Calculated properties

formula & space group & system & method & remark & theoretical E$_{g}$ (direct) [eV] & expt. \\
\hline
BeZnSe$_{2}$ (beryllium zinc selenide) & P3m1 & (11$\bar{2}$0) slab, 7.7 Å thick & HSE06@PBE & - & 3.611 & - \\
HfPt$_{2}$SSe$_{5}$ & Cm & two-dimensional structure, 2 layers thick & HSE06@PBE & doubtful: the cells may differ in a second way, such as a distortion that only some of them made, so their differences needn't come from the stated change & 1.398 & - \\
Pb$_{3}$S$_{2}$Se & I4/mmm & - & DFT-PBEsol & - & 0.382 & - \\
BP & - & (110) film, about 10 Å thick & DFT-PBE & - & 1.516 & - \\
Y$_{2}$GaInN$_{4}$ (yttrium gallium indium nitride) & R$\bar{3}$m & (11$\bar{2}$0) slab, 6.7 Å thick & DFT-PBEsol & - & 0.617 & - \\
Al$_{2}$Ga$_{2}$P$_{2}$AsSb & Cm & - & HSE06@PBE & - & 1.243 & - \\
GaAlWO$_{6}$ (gallium aluminum tungsten oxide) & P$\bar{4}$2$_{1}$m & (100) slab, 9.2 Å thick & PBE0@PBE & - & 4.021 & - \\
Sn2S3Se & C2/m & sheet, 1 layer & DFT (LDA) & - & 0.953 & - \\
NaYS$_{2}$ (sodium yttrium sulfide) & R$\bar{3}$m & - & HSE06@PBE & - & 4.263 & - \\
half-Heusler YAuSn(110) & - & 4.7 Å thick & HSE06@PBE & - & 0.732 & - \\
Sb$_{2}$S$_{3}$ & Pnma & - & HSE06@PBE & - & 1.723 & smallest direct gap 1.72 eV (single crystal, optical absorption) \\
thortveitite-type Sc$_{2}$Si$_{2}$O$_{7}$(110) & - & 10.1 Å thick & DFT-PBEsol & - & 4.289 & - \\
BaHCl & P4/nmm & - & DFT-HSE06 & - & 4.605 & - \\
HgZn4Se3Te2 & R3m & - & DFT-HSE06 & - & 0.412 & - \\
Cu$_{3}$AlIn$_{2}$O$_{6}$ (copper aluminum indium oxide) & C2/m & (010) slab, 9.5 Å thick & DFT-r2SCAN & - & 0.513 & - \\
InGaNAs(11$\bar{2}$0) & P3m1 & 3.7 Å thick & DFT-PBE & - & 1.322 & - \\
BiSbSe$_{3}$ & R3m & two-dimensional structure, 1L & LDA (VWN) & - & 1.025 & - \\
MgZn$_{2}$SeTe$_{2}$ & Imm2 & - & PBE0@PBE & - & 2.777 & - \\
GeSi3 & Cmcm & (110) surface, 19.0 Å film, hydrogen-capped & HSE06@PBE & - & 1.459 & - \\
Sc4AlInN6 & Pmmn & - & optB88-vdW & - & 0.984 & - \\
SnGeSSe3 & Cm & sheet, 2 layers & HSE06@PBE & - & 0.943 & - \\
Ga$_{3}$Al$_{2}$P$_{3}$As$_{2}$(100) & Imm2 & 7.8 Å thick & DFT-PBEsol & - & 1.535 & - \\
AlBN$_{2}$(11$\bar{2}$0) & R3m & 4.3 Å thick & rev-vdW-DF2 & - & 1.124 & - \\
InP (indium phosphide) & - & (110) slab, 6.3 Å thick & HSE06@PBE & - & 1.784 & bulk InP (zinc blende, F-43m): band gap 1.34 eV (300 K) \\